Simulation summary

RPBE predicts that a pseudomorphic double layer of cobalt on the (111) surface of copper (remark: the added element's arrangement is assumed) has a work function φ of 4.66 eV.